formula & case & functional & remark & result \\
\hline
OH-terminated m-HfO$_2$($\bar{1}$11) (terminal OH: 2.3 nm⁻², bridging OH: 2.3 nm⁻²) & C atom (bonded to O and Cr; one of 5 alike) of intact adsorbed Cr(CO)6, coverage 0.76 per nm² & r2SCAN on r2SCAN+rVV10 geometries & a bond of the surface opens; less sure, as electrons probably drifted into a level that the hole pulls down & C Bader charge (core-hole state, incl. hole charge) 0.31 e; adsorbate Bader electron gain in the core-hole state (overstates charge transfer) 0.17 \\
the aqueous cleavage of the Si-Ge bond of SiH2(GeH3)-GeH3 (a cluster model of SiGe) by HF & 1 further explicit water, etchant at 1 mol/L, associative path & DLPNO-CCSD(T)/CBS//B3LYP-D4 plus ωB97M-V/SMD solvation & this method missed its lab check; no saddle was found, so a constrained structure stands in for it; in ωB97M-V/SMD it lies below a neighboring minimum, so is no barrier from that side & G$_{rel}$ of the Si–F bond-forming, H-transfer transition state TS1 (25 °C, zero at separated reactants) 138.8 kJ/mol \\